Calculations on a parallel bilayer of BN in Ab Ab stacking (at -4% biaxial strain, sites lettered from the bottom, anions in capitals) with r²SCAN+rVV10 (remark: not checked against measurements) yield an energy relative to Ab Bc stacking of 24.75 meV per unit cell and an interlayer gap Δz between the interfacial atomic planes of 3.530 angstrom.